DFT results

crystal; space group; theory; result
Al8 Cu4 Pr1; I4/mmm, no. 139; r²SCAN; bulk modulus B 111 GPa
Ag1 Bi2; C2/m, no. 12; r2SCAN+rVV10; "electric field gradient V_zz at Ag -3.61 ×10²¹ V/m²; quadrupole asymmetry parameter for silver 0.54; electric field gradient V_zz at Bi -18.1 ×10²¹ V/m²; quadrupole asymmetry parameter for bismuth 0.85; Bi NQCC (absolute value) 185 MHz; maximum bismuth nuclear quadrupole resonance (NQR) frequency 28.9 MHz"
Ni1 Pd1 Rh1 Sc1; Pmmm, no. 47; r²SCAN; "electric field gradient V_zz at Sc 0.65 ×10²¹ V/m²; quadrupole asymmetry parameter for scandium 0.21; Sc NQCC (absolute value) 3.47 MHz; maximum scandium nuclear quadrupole resonance (NQR) frequency 0.739 MHz; electric field gradient V_zz at Ni -2.13 ×10²¹ V/m²; quadrupole asymmetry parameter for nickel 0.24"
Ga2 Ir3 Sr1; P6/mmm, no. 191; r²SCAN; bulk modulus B 165 GPa
CaPd4Zn2In; R-3m; r²SCAN; "Zn NQCC (absolute value) 1.24 MHz; maximum zinc nuclear quadrupole resonance (NQR) frequency 0.372 MHz; electric field gradient V_zz at In -3.55 ×10²¹ V/m²; quadrupole asymmetry parameter for indium 0.00; In NQCC (absolute value) 66.2 MHz; maximum indium nuclear quadrupole resonance (NQR) frequency 11.0 MHz"
Ag1 Bi2 S4; Fd-3m, no. 227; r2SCAN+rVV10; "average atomic basin volume of silver from Bader analysis 22.1 Å³; average atomic basin volume of bismuth from Bader analysis 21.3 Å³; average atomic basin volume of sulfur from Bader analysis 28.4 Å³"
Al3 La1 Y5; P-62m, no. 189; r²SCAN; "La 5d electron count per atom (filled states) 2.5; occupied La 5d band centre relative to E_F -1.34 eV; La 4f electron count per atom (filled states) 0.1; occupied La 4f band centre relative to E_F -0.81 eV; Y 4d electron count per atom (filled states) 2.0; occupied Y 4d band centre relative to E_F -1.37 eV"
F5 O2 Zn2; Cmmm, no. 65; r²SCAN; density of states at the Fermi energy 0.39 per eV per atom